Computed values

compound; space group; method; result
In4Al2AsSb5; P3m1; SevenNet-0 (machine-learned potential); "elastic constant C44 12.88 GPa; Poisson's ratio (Hill average) 0.359; Vickers hardness (empirical estimate) 1.949 GPa; longitudinal speed of sound in a polycrystal 3.426 km/s; transverse speed of sound in a polycrystal 1.606 km/s; elastic Debye temperature 167.6 K"
LaNaAsI; P4/mmm; PET-OMat-S (machine-learned potential); lowest optical phonon at the zone centre (negative if imaginary) -28.07 cm⁻¹